[DFT (r2SCAN)] tetragonal Ir₂EuSi₂ in I4/mmm: average Eu Bader charge = 1.42 e, average Ir Bader charge = -1.50 e, average Si Bader charge = 0.79 e
[DFT (r2SCAN)] monoclinic Zn₂Au₈Sb in C2/m: average Au Bader charge = -0.25 e, average Zn Bader charge = 0.70 e, average Sb Bader charge = 0.60 e
[DFT (r2SCAN)] orthorhombic Cs₂SO₄ in Pnma: average Cs Bader charge = 0.90 e, average S Bader charge = 4.03 e, average O Bader charge = -1.46 e
[DFT (r2SCAN)] monoclinic SnAl₂Pd₈ in C2/m: average Pd Bader charge = -0.58 e, average Al Bader charge = 1.93 e, average Sn Bader charge = 0.79 e
[DFT (r2SCAN)] rhombohedral Al₃Sc₂Ge in R3̄m: average Sc Bader charge = 1.33 e, average Al Bader charge = -0.13 e, average Ge Bader charge = -2.28 e
[r2SCAN+rVV10] trigonal PtSeS in P3m1: average Pt Bader charge = 0.34 e, average Se Bader charge = -0.01 e, average S Bader charge = -0.33 e
[r2SCAN+rVV10] triclinic C₁₃H₁₀O₃S₄ in P1̄: average C Bader charge = 0.14 e, average H Bader charge = 0.07 e, average O Bader charge = -1.20 e, average S Bader charge = 0.27 e
[DFT (r2SCAN)] monoclinic Pb₂AgK₃O₆ in C2/m: average K Bader charge = 0.83 e, average Ag Bader charge = 0.58 e, average Pb Bader charge = 2.01 e, average O Bader charge = -1.18 e
[r2SCAN+U] monoclinic Co₃BO₇P in Cm: average Co Bader charge = 1.45 e, average B Bader charge = 2.42 e, average P Bader charge = 3.89 e, average O Bader charge = -1.52 e
[r2SCAN+rVV10] orthorhombic La₃PSe₆ in Cmc2₁: average La Bader charge = 1.86 e, average P Bader charge = 0.43 e, average Se Bader charge = -1.00 e
[DFT (r2SCAN)] hexagonal Al₂FeTi₆ in P6̄2m: average Ti Bader charge = 0.89 e, average Fe Bader charge = -2.30 e, average Al Bader charge = -1.52 e
[DFT (r2SCAN)] orthorhombic AlInMgS₄ in Imma: average Mg Bader charge = 1.70 e, average In Bader charge = 1.48 e, average Al Bader charge = 2.34 e, average S Bader charge = -1.38 e